Calculated properties

r²SCAN+rVV10 gives Cs2SnGeTe4 (P21/c) (temperature: 300) a r2SCAN Boltzmann-transport lattice thermal conductivity κl along the best-conducting direction at 300 K of 0.21 W m⁻¹ K⁻¹, an isotopically pure average lattice thermal conductivity at 300 K (r2SCAN, BTE) of 0.21 W m⁻¹ K⁻¹, a r2SCAN BTE 4ph share of heat-carrying phonon scattering at T = 300 K of 15.8 %, a phonon mean free path at 50% cumulative lattice thermal conductivity at 300 K (BTE, r2SCAN) of 4.4 nm, an a-axis lattice thermal conductivity at 300 K (r2SCAN, phonon BTE) of 0.20 W m⁻¹ K⁻¹ and a lattice thermal conductivity along the b axis at 300 K (BTE, r2SCAN) of 0.20 W m⁻¹ K⁻¹.

r²SCAN+rVV10 predicts that Cu2GaAlTe4 (I-4, no. 82) has a r2SCAN Boltzmann-transport lattice thermal conductivity κl along the best-conducting direction at 300 K of 12.19 W m⁻¹ K⁻¹.

DFT (r2SCAN) gives LiAl2F7 (C2/c, no. 15) (temperature: 300, grain: 20) a r2SCAN Boltzmann-transport lattice thermal conductivity κl along the best-conducting direction at 300 K of 6.09 W m⁻¹ K⁻¹, an isotopically pure average lattice thermal conductivity at 300 K (r2SCAN, BTE) of 3.91 W m⁻¹ K⁻¹, a r2SCAN BTE 4ph share of heat-carrying phonon scattering at T = 300 K of 17.4 %, a phonon mean free path at 50% cumulative lattice thermal conductivity at 300 K (BTE, r2SCAN) of 7.1 nm, an a-axis lattice thermal conductivity at 300 K (r2SCAN, phonon BTE) of 1.73 W m⁻¹ K⁻¹ and a lattice thermal conductivity along the b axis at 300 K (BTE, r2SCAN) of 3.93 W m⁻¹ K⁻¹.

r²SCAN+rVV10 predicts that LaCo4Sn3Sb9 (P1) has a r2SCAN Boltzmann-transport lattice thermal conductivity κl along the best-conducting direction at 300 K of 4.39 W m⁻¹ K⁻¹.

DFT (r2SCAN) gives corundum-type Mg4Ta2O9 (P-3c1, no. 165) a r2SCAN Boltzmann-transport lattice thermal conductivity κl along the best-conducting direction at 300 K of 8.45 W m⁻¹ K⁻¹.

r²SCAN+rVV10 gives KVO3 (Pbcm, no. 57) (temperature: 300) a r2SCAN Boltzmann-transport lattice thermal conductivity κl along the best-conducting direction at 300 K of 2.14 W m⁻¹ K⁻¹, an isotopically pure average lattice thermal conductivity at 300 K (r2SCAN, BTE) of 1.53 W m⁻¹ K⁻¹, a r2SCAN BTE 4ph share of heat-carrying phonon scattering at T = 300 K of 27.8 %, a phonon mean free path at 50% cumulative lattice thermal conductivity at 300 K (BTE, r2SCAN) of 2.7 nm, an a-axis lattice thermal conductivity at 300 K (r2SCAN, phonon BTE) of 0.92 W m⁻¹ K⁻¹ and a lattice thermal conductivity along the b axis at 300 K (BTE, r2SCAN) of 1.46 W m⁻¹ K⁻¹.

DFT (r2SCAN) predicts that orthorhombic BeSiN2 (Pna21) (temperature: 300, grain: 20) has a r2SCAN Boltzmann-transport lattice thermal conductivity κl along the best-conducting direction at 300 K of 147.99 W m⁻¹ K⁻¹, an isotopically pure average lattice thermal conductivity at 300 K (r2SCAN, BTE) of 150.08 W m⁻¹ K⁻¹, a r2SCAN BTE 4ph share of heat-carrying phonon scattering at T = 300 K of 1.7 %, a phonon mean free path at 50% cumulative lattice thermal conductivity at 300 K (BTE, r2SCAN) of 199.0 nm, an a-axis lattice thermal conductivity at 300 K (r2SCAN, phonon BTE) of 145.43 W m⁻¹ K⁻¹ and a lattice thermal conductivity along the b axis at 300 K (BTE, r2SCAN) of 140.44 W m⁻¹ K⁻¹.

DFT (r2SCAN) gives PtGe2O6 (P42/mnm, no. 136) (temperature: 300) a r2SCAN Boltzmann-transport lattice thermal conductivity κl along the best-conducting direction at 300 K of 44.21 W m⁻¹ K⁻¹, an isotopically pure average lattice thermal conductivity at 300 K (r2SCAN, BTE) of 37.13 W m⁻¹ K⁻¹, a r2SCAN BTE 4ph share of heat-carrying phonon scattering at T = 300 K of 3.5 %, a phonon mean free path at 50% cumulative lattice thermal conductivity at 300 K (BTE, r2SCAN) of 90.1 nm, an a-axis lattice thermal conductivity at 300 K (r2SCAN, phonon BTE) of 31.77 W m⁻¹ K⁻¹ and a lattice thermal conductivity along the b axis at 300 K (BTE, r2SCAN) of 31.77 W m⁻¹ K⁻¹.

DFT (r2SCAN) gives Sr4Si4C3 (P21, no. 4) (temperature: 300) a r2SCAN Boltzmann-transport lattice thermal conductivity κl along the best-conducting direction at 300 K of 1.00 W m⁻¹ K⁻¹, an isotopically pure average lattice thermal conductivity at 300 K (r2SCAN, BTE) of 0.71 W m⁻¹ K⁻¹, a r2SCAN BTE 4ph share of heat-carrying phonon scattering at T = 300 K of 18.8 %, a phonon mean free path at 50% cumulative lattice thermal conductivity at 300 K (BTE, r2SCAN) of 9.8 nm, an a-axis lattice thermal conductivity at 300 K (r2SCAN, phonon BTE) of 0.99 W m⁻¹ K⁻¹ and a lattice thermal conductivity along the b axis at 300 K (BTE, r2SCAN) of 0.57 W m⁻¹ K⁻¹.

DFT (r2SCAN) gives MgAu2O4 (C2/c) (temperature: 300) a r2SCAN Boltzmann-transport lattice thermal conductivity κl along the best-conducting direction at 300 K of 7.30 W m⁻¹ K⁻¹, an isotopically pure average lattice thermal conductivity at 300 K (r2SCAN, BTE) of 5.73 W m⁻¹ K⁻¹, a r2SCAN BTE 4ph share of heat-carrying phonon scattering at T = 300 K of 9.6 %, a phonon mean free path at 50% cumulative lattice thermal conductivity at 300 K (BTE, r2SCAN) of 34.9 nm, an a-axis lattice thermal conductivity at 300 K (r2SCAN, phonon BTE) of 5.01 W m⁻¹ K⁻¹ and a lattice thermal conductivity along the b axis at 300 K (BTE, r2SCAN) of 4.85 W m⁻¹ K⁻¹.

r²SCAN+rVV10 gives CsDyS2 (R-3m, no. 166) a r2SCAN Boltzmann-transport lattice thermal conductivity κl along the best-conducting direction at 300 K of 4.59 W m⁻¹ K⁻¹.

DFT (r2SCAN) predicts that ZnGa2GeN4 (P-42m, no. 111) (temperature: 300, grain: 20) has a r2SCAN Boltzmann-transport lattice thermal conductivity κl along the best-conducting direction at 300 K of 92.69 W m⁻¹ K⁻¹, an isotopically pure average lattice thermal conductivity at 300 K (r2SCAN, BTE) of 106.00 W m⁻¹ K⁻¹, a r2SCAN BTE 4ph share of heat-carrying phonon scattering at T = 300 K of 3.5 %, a phonon mean free path at 50% cumulative lattice thermal conductivity at 300 K (BTE, r2SCAN) of 276.4 nm, an a-axis lattice thermal conductivity at 300 K (r2SCAN, phonon BTE) of 88.67 W m⁻¹ K⁻¹ and a lattice thermal conductivity along the b axis at 300 K (BTE, r2SCAN) of 88.67 W m⁻¹ K⁻¹.

r²SCAN+rVV10 predicts that KTlGa2Te3 (P2/m, no. 10) (temperature: 300) has a r2SCAN Boltzmann-transport lattice thermal conductivity κl along the best-conducting direction at 300 K of 0.43 W m⁻¹ K⁻¹, an isotopically pure average lattice thermal conductivity at 300 K (r2SCAN, BTE) of 0.35 W m⁻¹ K⁻¹, a r2SCAN BTE 4ph share of heat-carrying phonon scattering at T = 300 K of 23.9 %, a phonon mean free path at 50% cumulative lattice thermal conductivity at 300 K (BTE, r2SCAN) of 5.1 nm, an a-axis lattice thermal conductivity at 300 K (r2SCAN, phonon BTE) of 0.41 W m⁻¹ K⁻¹ and a lattice thermal conductivity along the b axis at 300 K (BTE, r2SCAN) of 0.31 W m⁻¹ K⁻¹.

DFT (r2SCAN) predicts that Sr3WO6 (P21/c, no. 14) (temperature: 300) has a r2SCAN Boltzmann-transport lattice thermal conductivity κl along the best-conducting direction at 300 K of 1.93 W m⁻¹ K⁻¹, an isotopically pure average lattice thermal conductivity at 300 K (r2SCAN, BTE) of 1.78 W m⁻¹ K⁻¹, a r2SCAN BTE 4ph share of heat-carrying phonon scattering at T = 300 K of 19.0 %, a phonon mean free path at 50% cumulative lattice thermal conductivity at 300 K (BTE, r2SCAN) of 13.6 nm, an a-axis lattice thermal conductivity at 300 K (r2SCAN, phonon BTE) of 1.69 W m⁻¹ K⁻¹ and a lattice thermal conductivity along the b axis at 300 K (BTE, r2SCAN) of 1.73 W m⁻¹ K⁻¹.

DFT (r2SCAN) gives CdSbAs (Pna21, no. 33) (temperature: 300) a r2SCAN Boltzmann-transport lattice thermal conductivity κl along the best-conducting direction at 300 K of 3.64 W m⁻¹ K⁻¹, an isotopically pure average lattice thermal conductivity at 300 K (r2SCAN, BTE) of 3.37 W m⁻¹ K⁻¹, a r2SCAN BTE 4ph share of heat-carrying phonon scattering at T = 300 K of 11.3 %, a phonon mean free path at 50% cumulative lattice thermal conductivity at 300 K (BTE, r2SCAN) of 171.5 nm, an a-axis lattice thermal conductivity at 300 K (r2SCAN, phonon BTE) of 3.28 W m⁻¹ K⁻¹ and a lattice thermal conductivity along the b axis at 300 K (BTE, r2SCAN) of 3.13 W m⁻¹ K⁻¹.

DFT (r2SCAN) gives Cs5SnP3 (C2/m, no. 12) a r2SCAN Boltzmann-transport lattice thermal conductivity κl along the best-conducting direction at 300 K of 0.37 W m⁻¹ K⁻¹.